{"compound": "cubic perovskite AgNiF3", "space_group": "Pm-3m", "method": "HSE06", "largest local moment [μB]": 1.74, "magnetization [T]": 0.00, "E(lowest non-FM order) − E(FM) [meV per magnetic atom]": -72}
{"compound": "trigonal Ba(IO3)2 (barium iodate)", "space_group": "P-3", "experiment": "Ba(IO3)2 (C2/c): formation enthalpy = -997.5 kJ/mol, or -1.149 eV/atom (298 K)", "method": "r²SCAN+rVV10", "ΔE_f [eV/atom]": -1.2}
{"compound": "CoSnO3", "space_group": "R-3", "method": "PBE", "net spin moment [μB per atom]": 0.0}
{"compound": "tetragonal NaLuW2O8 (NaLuW)", "space_group": "I-4", "method": "PBEsol", "mean atomic volume [Å^3/atom]": 12}
{"compound": "antiperovskite Mn3SnN", "space_group": "Pm-3m", "method": "r2SCAN", "stabilisation energy of non-collinear magnetic order with respect to the lowest-energy collinear order [meV per magnetic atom]": 14.9, "stabilisation energy of non-collinear magnetic order at fixed crystal structure [meV per magnetic atom]": 21.6, "E(lowest coplanar or collinear) − E(noncoplanar) [meV per magnetic atom]": 0.0, "stabilization energy of the most stable spin configuration found, collinear or not, relative to the trial's own configuration [meV per magnetic atom]": 14.9, "angle between moments on the nearest non-collinearly aligned neighbours [°]": 120, "resultant moment per magnetic site with spin orientations relaxed [μB]": 0.00}
{"compound": "cubic Ba2MnTeO6", "space_group": "Fm-3m", "method": "r²SCAN+U", "ΔE_f [eV/atom]": -2.4}
{"compound": "monoclinic Ba3Tl2P4", "space_group": "C2/c", "method": "r2SCAN", "ΔE_f [eV/atom]": -0.8}
{"compound": "orthorhombic YCoIr2B2", "space_group": "Cmmm", "system": "spin-restricted", "method": "r2SCAN", "ΔE_f [eV/atom]": -0.7}